Computed values

| formula | symmetry | system | theory | remark | result |
|---|---|---|---|---|---|
| MgMnGe | - | (001)-cut slab, about 13 Å thick, with Ga for the outermost Mg | PBE | doubtful | density of electronic states g(E) within roughly 0.2 eV on either side of the Fermi level 0.585 states/eV per atom; DOS spin polarization near EF -17.23 % |
| orthorhombic Fe3NiB2 | #42 | (110) surface, 7.0 Å film | PBE | - | density of electronic states g(E) within roughly 0.2 eV on either side of the Fermi level 0.640 states/eV per atom; DOS spin polarization near EF -28.18 %; maximum spin magnetic moment on a single atom 2.678 Bohr magnetons |
| tetragonal Co2NiSi6 | #139 | - | PBEsol | - | density of electronic states g(E) within roughly 0.2 eV on either side of the Fermi level 0.256 states/eV per atom |
| tetragonal Zr2Rh | #140 | (101) surface, 4.2 Å film | r²SCAN+SOC | - | density of electronic states g(E) within roughly 0.2 eV on either side of the Fermi level 1.140 states/eV per atom |
| orthorhombic ordered NbAs0.5P0.5 | #44 | - | PBE | doubtful | density of electronic states g(E) within roughly 0.2 eV on either side of the Fermi level 0.174 states/eV per atom; avg. Fermi velocity vF 3.100 10⁵ m/s |
| CuSe | - | (110)-cut slab, about 8 Å thick, with Te for the outermost Se | r2SCAN | - | density of electronic states g(E) within roughly 0.2 eV on either side of the Fermi level 1.256 states/eV per atom |
| face-centered cubic Ti | - | (110) surface, 11.5 Å film | PBE | - | density of electronic states g(E) within roughly 0.2 eV on either side of the Fermi level 1.515 states/eV per atom |
| IrCoGeSi | P21 | - | LDA | doubtful | density of electronic states g(E) within roughly 0.2 eV on either side of the Fermi level 0.274 states/eV per atom |
| Mo | - | (111) surface, 5.4 Å film | PBEsol | - | density of electronic states g(E) within roughly 0.2 eV on either side of the Fermi level 1.273 states/eV per atom |
| tetragonal Ru2ZnGe | #123 | (110) surface, 4.2 Å film | PBEsol | - | density of electronic states g(E) within roughly 0.2 eV on either side of the Fermi level 1.420 states/eV per atom |
| monoclinic ordered Ga0.4Al0.6 | #12 | (010) surface, 7.4 Å film | PBE | doubtful | density of electronic states g(E) within roughly 0.2 eV on either side of the Fermi level 0.370 states/eV per atom |
| Cu | - | (110) surface, 5.1 Å film | revPBE | doubtful | density of electronic states g(E) within roughly 0.2 eV on either side of the Fermi level 0.381 states/eV per atom |